Simulation summary

crystal  method  remark  result
lone F adatom on an octahedrally coordinated (1T) PtS2 monolayer  transition-state theory on HSE06//r2SCAN+rVV10 with r2SCAN+rVV10's prefactor  the same calculation in r2SCAN+rVV10 missed its lab check on barriers  rate constant k_hop(25 °C) per path, easiest direction 0.0086 s⁻¹; rate constant k_hop(100 °C) per path, easiest direction 8.8 s⁻¹; rate constant k_hop(250 °C) per path, easiest direction 24000 s⁻¹; rate constant k_hop(400 °C) per path, easiest direction 2e+06 s⁻¹
a single Sn adatom on Au(100)  transition-state theory on r2SCAN+rVV10  this method missed its lab check on barriers  rate constant k_hop(25 °C) per path, easiest direction 0.60 s⁻¹; rate constant k_hop(100 °C) per path, easiest direction 200 s⁻¹; rate constant k_hop(250 °C) per path, easiest direction 150000 s⁻¹; rate constant k_hop(400 °C) per path, easiest direction 6.1e+06 s⁻¹
isolated Pt atom on a graphene sheet under 3% in-plane biaxial tensile strain  transition-state theory on rev-vdW-DF2 with r2SCAN+rVV10's prefactor  the same calculation in r2SCAN+rVV10 missed its lab check on barriers  rate constant k_hop(25 °C) per path, easiest direction 4e+09 s⁻¹; rate constant k_hop(100 °C) per path, easiest direction 1.4e+10 s⁻¹; rate constant k_hop(250 °C) per path, easiest direction 5.8e+10 s⁻¹
a single Ti adatom on Ru(10-10)  transition-state theory on PBEsol  the same calculation in r2SCAN+rVV10 missed its lab check on barriers  rate constant k_hop(25 °C) per path, easiest direction 7.8e+10 s⁻¹; rate constant k_hop(100 °C) per path, easiest direction 1.7e+11 s⁻¹
isolated Ti adatom on strained Rh(111) (in-plane εxx = εyy = −1.5%)  transition-state theory on PBEsol  not checked against measurements  rate constant k_hop(25 °C) per path, easiest direction 3.3e+07 s⁻¹; rate constant k_hop(100 °C) per path, easiest direction 3.3e+08 s⁻¹; rate constant k_hop(250 °C) per path, easiest direction 4.5e+09 s⁻¹; rate constant k_hop(400 °C) per path, easiest direction 1.9e+10 s⁻¹
single iron atom on the (0001) face of magnesium  transition-state theory on RPBE with r2SCAN+rVV10's prefactor  the same calculation in r2SCAN+rVV10 missed its lab check on barriers; only a scale, as the barrier is under 3 kT  rate constant k_hop(25 °C) per path, easiest direction 5.2e+11 s⁻¹; rate constant k_hop(100 °C) per path, easiest direction 6.5e+11 s⁻¹; rate constant k_hop(250 °C) per path, easiest direction 8.3e+11 s⁻¹; rate constant k_hop(400 °C) per path, easiest direction 9.5e+11 s⁻¹
single manganese atom on the (100) face of tantalum  transition-state theory on RPBE with r2SCAN+rVV10's prefactor  the same calculation in r2SCAN+rVV10 missed its lab check on barriers; functionals disagree on its spin  rate constant k_hop(25 °C) per path, easiest direction 2.2e-06 s⁻¹; rate constant k_hop(100 °C) per path, easiest direction 0.0098 s⁻¹; rate constant k_hop(250 °C) per path, easiest direction 140 s⁻¹; rate constant k_hop(400 °C) per path, easiest direction 28000 s⁻¹
Pd/H/Si(100)-(2×1) (single Pd adatom, one H per dimer atom)  transition-state theory on rev-vdW-DF2 with r2SCAN+rVV10's prefactor  the same calculation in r2SCAN+rVV10 missed its lab check on barriers; the adatom is metastable, as it's lower once it enters or rearranges the surface  rate constant k_hop(25 °C) per path, easiest direction 25000 s⁻¹; rate constant k_hop(100 °C) per path, easiest direction 1.1e+06 s⁻¹; rate constant k_hop(250 °C) per path, easiest direction 8e+07 s⁻¹; rate constant k_hop(400 °C) per path, easiest direction 8.6e+08 s⁻¹
single bismuth atom on the (100) face of platinum  transition-state theory on PBEsol with r2SCAN+rVV10's prefactor  the same calculation in r2SCAN+rVV10 missed its lab check on barriers  rate constant k_hop(25 °C) per path, easiest direction 1.5e-06 s⁻¹; rate constant k_hop(100 °C) per path, easiest direction 0.0063 s⁻¹; rate constant k_hop(250 °C) per path, easiest direction 88 s⁻¹; rate constant k_hop(400 °C) per path, easiest direction 17000 s⁻¹
single tin atom on the (110) face of copper  transition-state theory on PBEsol with r2SCAN+rVV10's prefactor  the same calculation in r2SCAN+rVV10 missed its lab check on barriers  rate constant k_hop(25 °C) per path, easiest direction 6.2e+07 s⁻¹; rate constant k_hop(100 °C) per path, easiest direction 4.8e+08 s⁻¹; rate constant k_hop(250 °C) per path, easiest direction 5e+09 s⁻¹; rate constant k_hop(400 °C) per path, easiest direction 1.8e+10 s⁻¹
a single Pb adatom on Pd(111)  transition-state theory on RPBE with PBEsol's prefactor  the same calculation in r2SCAN+rVV10 missed its lab check on barriers; the slab's magnetism may be an artefact; only a scale, as the barrier is under 3 kT  rate constant k_hop(250 °C) per path, easiest direction 1.3e+11 s⁻¹; rate constant k_hop(400 °C) per path, easiest direction 2.2e+11 s⁻¹
one In atom adsorbed on O-covered TiN(111) (1 ML O at the positions of the next N plane)  transition-state theory on rev-vdW-DF2 with r2SCAN+rVV10's prefactor  the same calculation in r2SCAN+rVV10 missed its lab check on barriers; an idealized termination; only a scale, as the barrier is under 3 kT  rate constant k_hop(25 °C) per path, easiest direction 2.1e+11 s⁻¹; rate constant k_hop(100 °C) per path, easiest direction 2.9e+11 s⁻¹; rate constant k_hop(250 °C) per path, easiest direction 4.2e+11 s⁻¹; rate constant k_hop(400 °C) per path, easiest direction 5.2e+11 s⁻¹
lone Al adatom on an octahedrally coordinated (1T) SnS2 monolayer  transition-state theory on PBEsol with r2SCAN+rVV10's prefactor  the same calculation in r2SCAN+rVV10 missed its lab check on barriers  rate constant k_hop(25 °C) per path, easiest direction 3.9e-08 s⁻¹; rate constant k_hop(100 °C) per path, easiest direction 0.00059 s⁻¹; rate constant k_hop(250 °C) per path, easiest direction 36 s⁻¹; rate constant k_hop(400 °C) per path, easiest direction 16000 s⁻¹
a single Zn adatom on bare TiC(100)  transition-state theory on RPBE  the same calculation in r2SCAN+rVV10 missed its lab check on barriers; the search for paths was incomplete; the prefactor is assumed, and may be tenfold off; only a scale, as the barrier is under 3 kT  rate constant k_hop(25 °C) per path, easiest direction 1.3e+12 s⁻¹; rate constant k_hop(100 °C) per path, easiest direction 2.2e+12 s⁻¹; rate constant k_hop(250 °C) per path, easiest direction 4.5e+12 s⁻¹; rate constant k_hop(400 °C) per path, easiest direction 7e+12 s⁻¹
one Ta adatom on strained W(110) (εxx = εyy = +1.5%)  transition-state theory on r2SCAN+rVV10  not checked against measurements  rate constant k_hop(25 °C) per path, easiest direction 0.15 s⁻¹; rate constant k_hop(100 °C) per path, easiest direction 59 s⁻¹; rate constant k_hop(250 °C) per path, easiest direction 56000 s⁻¹; rate constant k_hop(400 °C) per path, easiest direction 2.5e+06 s⁻¹
one Ti adatom on strained Al(111) (εxx = εyy = +3%)  transition-state theory on PBEsol with r2SCAN+rVV10's prefactor  not checked against measurements  rate constant k_hop(25 °C) per path, easiest direction 9.1e+08 s⁻¹; rate constant k_hop(100 °C) per path, easiest direction 4.8e+09 s⁻¹; rate constant k_hop(250 °C) per path, easiest direction 3.1e+10 s⁻¹; rate constant k_hop(400 °C) per path, easiest direction 8.9e+10 s⁻¹